1. LuIn$_{2}$GaO$_{6}$ in R3, neutral vacant Ga site, 40-atom cell, from the pure elements: RPBE (remark: doubtful: it includes the strain energy of another functional's geometry) ΔE$_{f}$ 9.2 eV
2. Sn3GeO8 in P2, In substituting for Sn (site 2 of 3), 1 in 6: PET-OMat-S (machine-learned potential) ΔE$_{sub}$ 2.0 eV
3. Ga$_{3}$V$_{3}$N$_{8}$ in Pm, Si replacing N (site 3 of 8), 1 in 16: AM05 total magnetic moment per cell 3 Bohr magnetons, highest spin moment of any atom 0.647 Bohr magnetons
4. tantalum monocarbide in P3m1, neutral Ta self-interstitial, 30-atom cell: LAK N(E) within ~0.4 eV of E$_{F}$ 0.315 states/eV per atom